DFT results

Q: What does r2SCAN give for tetragonal Sr6ZnGa [I4/mmm]?
A: The Ga quadrupolar coupling magnitude is 3.90 MHz and the highest nuclear quadrupole resonance frequency of gallium is 1.95 MHz.

Q: What does r2SCAN give for ZrTi2C3 [P-3m1]?
A: The Ti quadrupolar coupling magnitude is 0.809 MHz and the highest nuclear quadrupole resonance frequency of titanium is 0.173 MHz.

Task: estimate the r2SCAN result for tetragonal CaMg2BiN [P4/mmm].
Answer: Mg quadrupolar coupling magnitude 19.3 MHz, highest nuclear quadrupole resonance frequency of magnesium 5.77 MHz, main component Vzz of the EFG tensor at Bi 43.0 ×10²¹ V/m², asymmetry parameter η of the Bi EFG tensor 0.00, Bi quadrupolar coupling magnitude 438 MHz and highest nuclear quadrupole resonance frequency of bismuth 73.1 MHz

Task: estimate the r2SCAN result for Sc4Pd2Zn [R-3m].
Answer: Zn quadrupolar coupling magnitude 0.602 MHz and highest nuclear quadrupole resonance frequency of zinc 0.181 MHz

Task: estimate the r²SCAN+U result for hexagonal CaNiO3 [P63/mmc].
Answer: Ni quadrupolar coupling magnitude 6.24 MHz, highest nuclear quadrupole resonance frequency of nickel 3.12 MHz, main component Vzz of the EFG tensor at O -12.3 ×10²¹ V/m², asymmetry parameter η of the O EFG tensor 0.04, O quadrupolar coupling magnitude 7.59 MHz and highest nuclear quadrupole resonance frequency of oxygen 2.28 MHz

Q: What does r2SCAN give for tetragonal La2EuSi2 [P4/mbm]?
A: The Eu quadrupolar coupling magnitude is 232 MHz, the highest nuclear quadrupole resonance frequency of europium is 69.5 MHz, the main component Vzz of the EFG tensor at Si is 2.53 ×10²¹ V/m² and the asymmetry parameter η of the Si EFG tensor is 0.12.

Q: What does r2SCAN give for tetragonal Sr2MgAu3In4 [P-4m2]?
A: The Mg quadrupolar coupling magnitude is 4.01 MHz and the highest nuclear quadrupole resonance frequency of magnesium is 1.20 MHz.

Task: estimate the r2SCAN result for trigonal BaSrAu2Ga2 [P-3m1].
Answer: Sr quadrupolar coupling magnitude 15.7 MHz, highest nuclear quadrupole resonance frequency of strontium 2.61 MHz, main component Vzz of the EFG tensor at Ga 10.6 ×10²¹ V/m², asymmetry parameter η of the Ga EFG tensor 0.00, Ga quadrupolar coupling magnitude 43.9 MHz and highest nuclear quadrupole resonance frequency of gallium 21.9 MHz

Q: What does r²SCAN+rVV10 give for tetragonal LaIn2Sb [P4/mmm]?
A: The In quadrupolar coupling magnitude is 237 MHz, the highest nuclear quadrupole resonance frequency of indium is 38.4 MHz, the main component Vzz of the EFG tensor at Sb is 22.8 ×10²¹ V/m², the asymmetry parameter η of the Sb EFG tensor is 0.00, the Sb quadrupolar coupling magnitude is 299 MHz and the highest nuclear quadrupole resonance frequency of antimony is 89.8 MHz.

Q: What does r²SCAN+rVV10 give for tetragonal RbCuPS4 [I4/mcm]?
A: The S quadrupolar coupling magnitude is 27.9 MHz and the highest nuclear quadrupole resonance frequency of sulfur is 14.7 MHz.

Q: What does r2SCAN give for rhombohedral HfV(PO4)3 [R3c]?
A: The V quadrupolar coupling magnitude is 0.197 MHz, the highest nuclear quadrupole resonance frequency of vanadium is 0.042 MHz, the main component Vzz of the EFG tensor at P is 2.36 ×10²¹ V/m² and the asymmetry parameter η of the P EFG tensor is 0.85.

Task: estimate the r2SCAN result for rhombohedral Y2Rh3Al [R-3m].
Answer: Al quadrupolar coupling magnitude 9.75 MHz and highest nuclear quadrupole resonance frequency of aluminum 2.92 MHz